First-principles data

compound  functional  result
Cd on BAs (110)  r2SCAN  specific interfacial energy 1.23 J/m2
Bi on GaP(001)  r2SCAN  specific interfacial energy 0.806 J/m2
Cr3Si on ZnS(110)  r2SCAN  specific interfacial energy 2.11 J/m2
NbGe2 on SiGe(110)  r2SCAN  specific interfacial energy 1.15 J/m2
ZrGe on Si (110)  r2SCAN  specific interfacial energy -0.193 J/m2
CoSi2 on BAs(110)  r2SCAN  specific interfacial energy 1.49 J/m2
Y on Si (110)  r2SCAN  specific interfacial energy -2.94 J/m2
Ti3SiC2 on CdZnTe2 (001)  r2SCAN  specific interfacial energy -0.783 J/m2
ZrGe2 on Ga2AsSb (110)  r2SCAN  specific interfacial energy 0.575 J/m2
HfGe2 on CdTe (110)  r2SCAN  specific interfacial energy 0.569 J/m2
LaGe on Si(111)  r2SCAN  specific interfacial energy 0.235 J/m2
NiSi on InP (001)  r2SCAN  specific interfacial energy 1.12 J/m2
Pb on AlGaSb2 (110)  r2SCAN  specific interfacial energy 0.488 J/m2
CaSi on Ge(111)  r2SCAN  specific interfacial energy 0.226 J/m2
TiGe2 on AlGaAs2 (001)  r2SCAN  specific interfacial energy 0.897 J/m2
Ho on GaSb (001)  r2SCAN  specific interfacial energy -2.39 J/m2
TiAl on Si(111)  r2SCAN  specific interfacial energy 0.318 J/m2
ReSi on Si(111)  r2SCAN  specific interfacial energy 0.809 J/m2
Lu on CdS (000-1)  r2SCAN  specific interfacial energy -4.35 J/m2
K on InAlAs2 (001)  r2SCAN  specific interfacial energy -0.263 J/m2
interphase boundary between Cu and Pb  r2SCAN  γ_int 0.447 J/m2; work of separation W_sep 1.42 J/m2
In on AlGaAs2(110)  r2SCAN  specific interfacial energy 0.249 J/m2
Pd on InP (110)  r2SCAN  specific interfacial energy -1.95 J/m2
CoSi2 on Ga2AsSb (001)  r2SCAN  specific interfacial energy 1.74 J/m2